TbCoAs (P63/mmc)
functional: PBE
unit-cell edge length a: 4.030 angstrom
length of lattice vector c: 15.76 angstrom

NiAs-type molybdenum mononitride
functional: PET-MAD-S 1.6 (machine-learned potential)
remark: without LO-TO splitting
highest Γ-point phonon frequency: 635 cm^-1

Rb5CuSe3 (P-62m)
functional: r2SCAN
volume: 40.0 Å³ per atom

Pb2CGe (P3m1)
functional: PBEsol
electronic DOS in a window of about ±0.2 eV centered on the Fermi energy: 0.413 states/eV per atom

germanium monosulfide, two-dimensional structure, both in-plane lattice constants changed by +2.4%
functional: PBE0@PBE
IP: 5.94 eV

PbSi4 (R3m)
functional: PBEsol
density: 4.556 g/cm³
⟨dNN⟩: 2.404 angstrom
unit-cell edge length a: 4.020 angstrom
length of lattice vector c: 49.93 angstrom
average Pb-site bond length (4 nearest neighbors): 2.594 angstrom

ZrHf2TiS8 (C222), +2% [001] uniaxial strain
functional: PBE
volume: 23.3 Å³ per atom

Tl3VSe4 (I-43m)
functional: revPBE
calculated lowest direct band-gap energy E_dir: 1.638 eV